Compound	Symmetry	Functional	Result
KAu₂Bi	#59	r²SCAN	mass density 8.56 g/cm^3; crystal binding energy relative to isolated atoms 2.75 eV atom⁻¹
LaTa₃O₆	#71	r²SCAN	cell volume per atom 12.7 Å^3/atom
Mg₂Hf₂CuP₄	#187	r²SCAN	magnetization M 0.00 μB per atom
K₄Li₂TlP₃	#42	r²SCAN+rVV10	magnetization M 0.00 μB per atom